DFT results

crystal & symmetry & system & theory & remark & result & observed \\
\hline
CuZrNb2Se6 & P63/mcm & - & r²SCAN+rVV10 & - & volume per atom 21 Å³/atom & - \\
TlTa2O4F3 & I4/mcm & - & r²SCAN+rVV10 & - & D$_{calc}$ 7.49 g/cc; signed distance to the hull of all other phases (positive above) 95 meV/atom; E$_{coh}$ per atom 6.27 eV/atom & - \\
silver barium selenide Ag$_2$Ba$_2$Se$_3$ & R-3m & - & r²SCAN+rVV10 & - & D$_{calc}$ 5.97 g/cc; E$_{coh}$ per atom 4.12 eV/atom & - \\
cobalt diboride (CoB$_2$) & Pnma & - & DFT-r2SCAN & - & E$_{form}$ 0.0 eV/atom & - \\
YCo$_3$Ni$_2$ intermetallic & P6/mmm & - & r²SCAN+rVV10 & - & D$_{calc}$ 7.87 g/cc; signed distance to the hull of all other phases (positive above) 52 meV/atom; E$_{coh}$ per atom 4.99 eV/atom; electronic density of states at the Fermi level N(E$_F$) 0.95 per eV per atom & - \\
BeVO$_2$(AsO$_4$) & Cc & - & DFT-r2SCAN & - & calculated E$_g$ 3.4 eV & - \\
LuYNi$_2$ intermetallic & Pmc2$_1$ & - & DFT-r2SCAN & - & volume per atom 19 Å³/atom & - \\
calcium metatantalate (CaTa$_2$O$_6$) & P-31m & - & DFT-HSE06 & - & calculated E$_g$ 5.8 eV & CaTa2O6 (phase not stated): band gap = 4.0 eV \\
C$_8$N$_4$S$_8$ & P-1 & gap: HSE06, wavelength: 589, thickness: 500 & r²SCAN+D4 with independent particles and HSE06's gap, where absorption reaches 1 per μm & by direct transitions alone, 0.12 eV above the indirect gap & absorption onset (α = 1 μm⁻¹) 1.63 eV & - \\
barium niobium oxide Ba$_3$Nb$_4$O$_{13}$ & I4/mmm & spin polarisation off & DFT-r2SCAN & - & calculated E$_g$ (direct) 1.20 eV & - \\
manganese palladium arsenide MnPdAs & P-62m & - & r²SCAN+rVV10 & - & magnetic moment 1.4 μB per atom & - \\
MgNiMn2O6 & R3 & - & DFT-PBE & - & E$_{form}$ -1.7 eV/atom & - \\